Al$_2$Ga$_2$PBi$_2$Sb (space group C2) by PBE (remark: doubtful: it includes the strain energy of another functional's geometry) => ΔH$_{mix}$ relative to Ga$_4$PBi$_2$Sb (I-42m) and Al$_4$PBi$_2$Sb (I-42m) 2.853 meV per atom